First-principles data

## CaY4Pd5 (P4/mmm)
DFT (r2SCAN) results
Ca-site Vzz: -0.61 ×10²¹ V/m²
Ca quadrupolar asymmetry parameter ηQ: 0.00
Ca quadrupolar coupling magnitude: 0.604 MHz
highest zero-field quadrupole resonance frequency of the Ca nuclei: 0.129 MHz

## Ti2MoCo6Ni3 (R3m)
DFT (r2SCAN) results
Mo-site Vzz: -0.58 ×10²¹ V/m²
Mo quadrupolar asymmetry parameter ηQ: 0.00
Mo quadrupolar coupling magnitude: 0.306 MHz
highest zero-field quadrupole resonance frequency of the Mo nuclei: 0.092 MHz
Ni-site Vzz: -2.21 ×10²¹ V/m²
Ni quadrupolar asymmetry parameter ηQ: 0.40